Computed values

compound, space group, case, theory, remark, substitution energy E_sub [eV]
hexagonal CuZn15, P-6m2, "Sn atom occupying a Zn lattice site (site 1 of 5), 1 in 45", PET-OMat-S (machine-learned potential), -, 0.9
tetragonal ordered Mg0.25Cd0.25Hg0.5Se, I-42m, "Ag atom occupying a Cd lattice site, 1 in 4", DFT-LDA, doubtful: it includes the strain energy of another functional's geometry, 1.6
rhombohedral KNbO3, R3m, "Pb substituting for Nb, 1 in 7", MACE-MPA-0 (machine-learned potential), -, 7.6
half-Heusler BiDyPd, -, "Cu atom occupying a Pd lattice site, 1 in 8", DFT (PBEsol), "doubtful: the cells may be in different spin or electronic states, so their differences needn't come from the stated change", 0.4
tetragonal GeMgP2, I-42d, "Au atom occupying a Mg lattice site, 1 in 10", r2SCAN+D3(BJ)-ATM, -, 1.9
kesterite Cu2Se4SnZn, -, "Re atom occupying a Sn lattice site, 1 in 5", DFT (PBEsol), -, 2.7
Co3GaAl2, P4/mmm, "Hg substituting for Ga, 1 in 4", r2SCAN+rVV10, doubtful: it includes the strain energy of another functional's geometry, 2.4
brownmillerite-type Al2Ca2O5, -, "Se atom occupying an O lattice site (site 3 of 3), 1 in 20", DFT (PBEsol), -, 4.6
orthorhombic BaF5ISn2, Pmma, "Cl atom occupying a F lattice site (site 3 of 3), 1 in 20", SevenNet-l3i5 (machine-learned potential), -, 2.2
HfSnSe2Te2, P3m1, "Cl substituting for Te (next to 3 Sn), 1 in 8", mBEEF, doubtful: it includes the strain energy of another functional's geometry, -1.5
tetragonal AlCu2Se4Tl, I-4, "Sn atom occupying an Al lattice site, 1 in 4", HSE06 hybrid DFT, doubtful: it includes the strain energy of another functional's geometry, 2.3
zinc-blende SZn, F-43m, "Ag atom occupying a Zn lattice site, 1 in 27", DFT (PBEsol), -, 2.4